Calculated properties

- LaCu₂P₂ (I4/mmm, no. 139), (100) facet, thickness t = 3.9 Å: r2SCAN+SOC DOS within ~0.2 eV of EF 0.323 states/eV per atom